{"formula": "GeZr5", "sg": "P-62m", "xc": "r2SCAN+rVV10", "formation energy [eV per atom]": -0.20}